With r²SCAN on r²SCAN+rVV10 geometries, we obtain for a surface Rh atom (bonded to 9 Rh, and to Cl of the adsorbate; level with the adsorbate-free surface's top heavy atom; one of 3 alike) beside reacted HCl (split into Cl (on Rh) and H (on Rh)) on bare (111)-oriented rhodium surface (at a coverage of 1.01/nm²) (remark: other products may be lower) a Q_Bader of Rh (ground state) of 0.06 e and a q_Bader(Rh) with the core hole (hole charge included) of -0.06 e.